{"formula": "Mn3CuAl4", "sg": "I4/mmm", "xc": "DFT-r2SCAN", "energy of formation [eV/atom]": -0.3}
{"formula": "ZrTi2S6", "sg": "P21/m", "xc": "DFT-HSE06", "calculated band gap [eV]": 1.0}